Calculations on the band of the umbrella of GeH3 bonded to Si (mixed with the umbrella of GeH3 bonded to Ge; one mode per cell) at the reacting site after the step Ge2H6(g) → GeH3* + GeH3* (at the two atoms of one dimer (bare Si and bare Ge)) on otherwise hydrogen-saturated 2×1 silicon (001) surface (in-plane cell area of 2.4 nm²) with PBEsol (remark: not checked against measurements; the product may have lower forms; rough, from few k-points) yield a per-cell infrared absorption intensity summed over x and y in the surface plane of 7.2 km/mol.
With PBEsol, we obtain for the P-doped Σ9 (114)[11̄0] symmetric tilt grain boundary in fcc Cu (solute coverage of 0.92 nm⁻²) (remark: the same calculation in r2SCAN missed its lab check; a lower structure may exist) a segregation energy at the most stable site, relative to the most stable site in bulk Cu (negative = bound) of -0.37 eV.
Calculations on the gas-phase dissociative ionization e⁻ + W(O)Et4 → WEt4 + O⁺ + 2 e⁻ with r²SCAN-D4//ωB97X-D3(BJ) (remark: not checked against measurements) yield a thermodynamic energy threshold E_thr at 0 K of 20.27 eV.
With LAK on r²SCAN geometries, we obtain for a metal with a share of the trapped electrons at an O vacancy holding one H (charge -1; with two electrons trapped on metals) in amorphous In-Zn oxide (In:Zn = 1:1) (remark: such values missed their lab check; a learned potential made the glass; most sites may ionize in a larger cell; most sites are probably less stable than at charge +1) a mean absolute ⁶⁷Zn quadrupolar coupling constant C_Q over 7 sites where that atom is Zn of 21.0 MHz, a 7-site minimum of the magnitude of C_Q = eQV_zz/h for Zn-67 where the atom in question is Zn of 9.4 MHz, a largest absolute ⁶⁷Zn quadrupole coupling constant C_Q among 7 sites occupied by Zn of 43.0 MHz and a 1σ spread in the magnitude of C_Q(⁶⁷Zn) across 7 Zn sites of 10.8 MHz.
With HISS, we obtain for a missing oxygen atom with 2 added hydrogen atoms near the GaN(11̄00)/SiO₂ interface (within non-crystalline SiO₂, 0.7 Å from interface no. 1) (remark: one site in one model; shallow levels aren't counted; the passivant doesn't stay bonded at the defect; includes a wider rearrangement of the stack) a thermodynamically stable charge state for E_F at the GaN valence band maximum of 4 e and a charge state with the lowest formation energy for E_F at the CBM of GaN of 0.00 e.
Calculations on the surface reaction SiH₂Cl₂* → SiH₂Cl* + Cl* on NiSi (111), Ni/Si-terminated, carrying 6.9 Cl per nm² beforehand (in-plane cell area 1.16 nm²) with r²SCAN+rVV10//rev-vdW-DF2 (remark: the same calculation in rev-vdW-DF2 missed its lab check on clean surfaces' barriers; the clean surface's value is doubtful; it binds differently on the clean surface) yield a difference in gas-referenced transition-state energy between the covered and clean surfaces (covered − clean) of 0.95 eV.
Calculations on the etch step (*GeCl)(*Si)2SiCl + H(g) → (*Si)2SiHCl + *GeCl• (H• breaking the Si-Ge dimer bond, from the Si side) on Si₀.₅Ge₀.₅(100)-(2×1) with one Cl per dimer atom (r(Si–Cl) 2.05 Å, r(Si–Si) 2.35 and 2.36 Å, r(Si–Ge) 2.47 Å in the initial state, 1.22 nm² cell) with r²SCAN+rVV10 (remark: one random arrangement of the alloy) yield a Si-H distance of the newly formed bond in the product of 1.49 Å.
Calculations on a titanium dopant on an indium site in InP (net charge +1 e) with r2SCAN (remark: such values missed their lab check, which had only other elements; one k-point can split like atoms by about 0.3 eV) yield a mean initial-state P 2p binding energy shift of 4 atoms at 2.4 Å from the defect centre, relative to the pristine crystal of 0.22 eV and a mean initial-state In 3d binding energy shift of 12 atoms at 4.2 Å from the defect centre, relative to the pristine crystal of 0.33 eV.
With optB86b-vdW on r²SCAN geometries, we obtain for W on Al's site in AuAl2 (space group Fm-3m) (remark: not checked against measurements) a W impurity formation energy, referenced to bulk W and bulk Al of 3.32 eV.
Calculations on Zn at the Σ5 (310)[001] symmetric tilt grain boundary in fcc Ir (substituting for Ir, 1.07 solute atoms per nm²) with LAK + Landauer transport (remark: the same calculation in r2SCAN missed its lab check on pure metals' clean boundaries; may not be converged) yield a solute-induced increase in specific grain boundary resistance of 0.003 fΩ m², an AR of 0.823 fΩ m², an average probability of electron reflection of 62.4 % and a Landauer conductance per unit area of 0.7579 ×10¹⁵ S/m².
Calculations on the reactant complex of the gas-phase abstraction Rh(EtCp)(CO)2 + NH2 → Rh(cyclo[C(CHCH3)CHCHCHCH])(CO)2 + NH3 (S = 1/2) with ωB97X-D3(BJ) yield a S − S(separated reactants) at 298 K and 1 bar of -127.4 J/(mol K), a rhodium–nitrogen interatomic distance for the additional bond joining the reactants of 2.97 Å, a Mayer bond index of the additional Rh–N bond joining the two reactants of 0.13, a Hirshfeld fragment charge (first reactant) of 0.07 e and an excess of spin-up over spin-down electrons on the first reactant's atoms of 0.14.
With ωB97X-D3(BJ), we obtain for SnCl₄ + CH₃CH(CH₃)OH → Sn(CH₃CH(CH₃)O)Cl₃ + HCl (protonolysis, gas phase) a reacting Sn-Cl bond length in reactant 1 of 2.28 Å, a Mayer bond order of the reacting Sn-Cl bond in the first reactant of 1.04, a Sn Hirshfeld charge (first reactant) of 0.56 e, a r(H-O) for the reacting bond of reactant 2 of 0.96 Å and a Mayer bond order (MBO) of the reactive H–O bond in the second reactant of 0.98.